Calculated properties

We ran MACE-MPA-0 (machine-learned potential) on Sc<sub>2</sub>Ca<sub>2</sub>Sb<sub>2</sub>P (I4/mmm, no. 139) (remark: without LO-TO splitting) and found that its top optical phonon is 476 cm-1.
We ran r²SCAN on Ga<sub>4</sub>Au<sub>3</sub>PdBa<sub>2</sub> (P-4m2, no. 115) and found that its lattice constant a is 4.611 Å and its lattice constant c is 10.55 Å.
We ran HSE on an Au<sub>4</sub>RhSc<sub>5</sub>(110) slab (P4/mmm, no. 123) (thickness t = 4.7 Å) and found that its calculated band gap is 0.00 eV.
We ran rMS-RPBEl on In<sub>2</sub>Rh (Fm-3m, no. 225) and found that its volume is 21.1 Å³/atom.
When Pd<sub>3</sub>RhAs<sub>8</sub> (R-3, no. 148) is calculated with r²SCAN, the density of states within about 0.4 eV of the Fermi level is 0.300 states/eV per atom.
When a Zn<sub>3</sub>PtSc<sub>3</sub>Si<sub>2</sub>(10-10) slab (P-62m, no. 189) (thickness t = 11.3 Å) is calculated with HSE, the density of states within about 0.2 eV of the Fermi level is 0.264 states/eV per atom.
We ran r²SCAN on Fe3GaSi2 (P6/mmm) (remark: doubtful: it includes the strain energy of another functional's geometry) and found that its energy of formation is -0.18 eV/atom.
We ran LDA on an ordered Mg<sub>0.5</sub>Zn<sub>0.5</sub>O(100) slab (P4/nmm, no. 129) (thickness t = 6.0 Å) (remark: doubtful: it includes the strain energy of another functional's geometry) and found that its surface energy is 2.12 J/m2.
When a neutral Ga vacancy (next to 8 Ga and 4 Hf) in ScHfGa6 (P4/mmm) (32-atom cell) is calculated with HSE, the density of states within about 0.4 eV of the Fermi level is 0.282 states/eV per atom.
We ran HSE on a CrCoP<sub>2</sub>(001) slab (P2<sub>1</sub>/m, no. 11) (thickness t = 17.3 Å) (remark: doubtful: it includes the strain energy of another functional's geometry) and found that its surface energy is 2.21 J/m2.
When Sc substituting for Hf in HfVCo4 (F-43m) (1 in 4) is calculated with LDA (remark: doubtful: it includes the strain energy of another functional's geometry), the substitution energy is 0.33 eV.
We ran GGA-PBEsol on a SnAgMg(110) slab (F-43m, no. 216) (thickness t = 9.1 Å) and found that its work function is 4.35 eV.